compound  space group  functional  calculated band-gap energy [eV]
MgBaO2  Cmcm  HSE06  4.68
Bi2Ge3O9  P63/m  DD-r²SCANH with spin-orbit coupling  5.57
AlCd2AgS4  Pmn21  G0W0 with spin-orbit coupling  2.91
AlHF2  C2/c  r²SCAN+rVV10  6.68
Gd2RaO4  Pnma  HSE06  4.78
Ti3Te4  C2/m  r2SCAN  0.00
ScHf2N3  P-3m1  revTPSS  0.00
GdCuSn  P63mc  r2SCAN  0.00
TiSrTeO6  P-31c  HSE06  4.38
ScLaSrO4  Cmc21  HSE06  5.42
CdUF6  Fm-3m  HSE06  3.52
ordered In0.25Ga1.75O3  P-1  HSE06  3.93